At the r2SCAN with HSE06 band edges level, Zr2ON2 (space group P1) shows a p-type doping limit above the VBM of 2.21 eV and a depth of the n-type pinning level below E_C of 0.38 eV.
At the r²SCAN level, the random-alloy phase of CuGa0.875In0.125Se2 (space group I-42d) shows a ΔE_mix of 2.8 meV per atom, an Ω (regular solution model) of 0.104 eV per shared site, a mass density of 5.56 g cm⁻³ and a departure of the cell volume from Vegard's law (positive if larger) of 0.0 %.
At the r2SCAN+rVV10 with HSE06 band edges level, H vacancy in C6H4Ag2N8 (space group Pna21) (site 4a at 0.15 0.78 0.26, in equilibrium with the phases into which the crystal would decompose) shows a ΔE_f(q = +1) with the Fermi energy at the VBM of 1.48 eV, a ΔE_f(q = 0) with the Fermi energy at the VBM of 1.94 eV and a ΔE_f(q = -1) with the Fermi energy at the VBM of 3.35 eV.
According to HSE, the (Al_B–V_B) defect complex in hexagonal boron nitride (remark: Al_B–v_B(0) has rearranged away from the named sites) has a spin magnetic moment in the 0 charge state of 1 μ_B.
At the r2SCAN+rVV10 with HSE06 band edges level, Al_Ge in Ag2GeTeS2 (space group Imm2) shows a (0/-) charge transition level above the VBM of 0.03 eV and a (0/-) charge transition level below the CBM of 0.95 eV.
At the r²SCAN level, the (Ge_Al–Mg_Al) defect complex in sapphire (alumina) shows a lowest energy found at a separation of 3.85 Å relative to the nearest-neighbor pair (charge state 0) of 0.25 eV.
At the r²SCAN level, the (10-11) surface of MgZr2N (space group R-3m) (ending in Mg over Zr) shows a work function Φ of 3.70 eV.
According to r2SCAN with HSE06 band edges, Ni_Ba in tetragonal barium titanate (remark: further charges may be stable; By its imaginary polar vibration the perfect crystal would distort at 0 K, and these numbers are for the undistorted form) has a (2+/+) charge transition level above the VBM of 0.46 eV, a (2+/+) charge transition level below the CBM of 2.85 eV, a (+/0) charge transition level above the VBM of 1.55 eV, a (+/0) charge transition level below the CBM of 1.76 eV, a (0/-) charge transition level above the VBM of 2.92 eV and a (0/-) charge transition level below the CBM of 0.39 eV.
At the r2SCAN+rVV10 level, C7H6AgF3N4O3S(100) surface (space group P21) (top layer CO, then F) shows an E_surf of 0.14 J m-2.
At the r2SCAN+rVV10 level, Ac2GeI2 (space group R-3m) shows a ΔE_f of -1.46 eV per atom.
According to r²SCAN, double perovskite calcium magnesium tungstate(001) surface (top layer half a plane of Ca2O2, then 2 O, from the bulk band edges) has a VBM depth below vacuum of 4.97 eV.
According to r2SCAN+rVV10, the random-alloy phase of ZnSnP1.792As0.208 (space group I-42d) has a ΔE_f of -0.26 eV per atom.
At the r²SCAN level, Co3GaAl2(001) surface (space group P4/mmm) (top layer half a plane of Ga, then Co) shows a direction-averaged surface stress (tensile positive) of 2.2 N/m.
At the HSE level, the (La_Zr–Y_Hf) defect complex in ordered Hf0.5Zr0.5O2 (space group Pc) (long-range-ordered alloy) (remark: the host may rearrange around La_Zr–Y_Hf(+2); the host may rearrange around La_Zr–Y_Hf(+1)) shows a (2+/+) charge transition level above the VBM of 0.47 eV and a (2+/+) charge transition level below the CBM of 5.12 eV.
At the r²SCAN level, a (100)-oriented surface of CsVO2(SeO3) (space group P21) (top layer O, then O, from the bulk band edges) shows an electron affinity of 3.98 eV.
At the r²SCAN level, YScZnGa(111) surface (space group F-43m) (top layer Y, then Ga and, on the other side, top layer Zn, then Sc) shows an average surface energy of 1.36 J m-2 and a mean tensile surface stress averaged over in-plane directions of 1.5 N/m.
According to r2SCAN with HSE06 band edges, V_Ag in rhombohedral silver bismuth selenide (space group R-3m) (growth conditions most conducive to defect formation) has a ΔE_f(q = 0) with the Fermi energy at the VBM of 0.21 eV and a ΔE_f(q = -1) with the Fermi energy at the VBM of 0.21 eV.
At the r²SCAN level, thortveitite-type magnesium pyroarsenate(010) surface (top layer Mg, then 2 O, from the bulk band edges) shows a VBM depth below vacuum of 7.65 eV.
According to r2SCAN+rVV10, beryllium telluride (space group R-3m) has a single-layer ionization energy (IE) of 5.01 eV, a monolayer electron affinity of 2.64 eV, a monolayer thickness excluding van der Waals radii of 3.41 angstrom, a layer strain upon isolation from the bulk of 0.0 %, a bulk layer spacing d of 6.96 angstrom and a nearest atom-pair distance across the interlayer gap of 4.21 angstrom.
According to HSE, Mg on Si's site next to a vacancy of Si in 4H-SiC (space group P63mc) (remark: Mg_Si–v_Si(-1) can rearrange into a lower defect; the host may rearrange around Mg_Si–v_Si(-1); Mg_Si–v_Si can rearrange into a lower defect) has a spin magnetic moment in the -1 charge state of 1 μ_B.
According to r²SCAN, a random alloy of Cr0.5Fe0.5B4 (space group Pnnm) has a mean atomic volume of 7.2 A^3/atom.
At the r2SCAN+rVV10 with HSE06 band edges level, N_O in lead sesquioxide (space group R-3) (remark: further charges may be stable) shows a ZPL energy for electron capture by the 0 charge state of 1.37 eV, an E_rel (e⁻ capture at q = 0) of 0.48 eV, an average phonon energy ⟨ħω⟩ for electron trapping at a defect of charge 0 of 45 meV, a classical electron capture barrier ΔE_b (initial charge 0) of 0.41 eV, a PL peak position for radiative electron capture by the 0 charge state of 0.89 eV and a PL FWHM (300 K, electron capture, initial charge 0) of 0.41 eV.
According to r²SCAN, neutral V_Hf in orthorhombic-I hafnium oxide (Hf-rich conditions) has a formation energy E_f of 16.19 eV.
At the HSE level, B_Si in osmium sesquisilicide (space group Pbcn) (Wyckoff position 8d at (0.18, 0.06, 0.59)) shows a (0/-) charge transition level above the VBM of 0.00 eV and a (0/-) charge transition level below the CBM of 1.42 eV.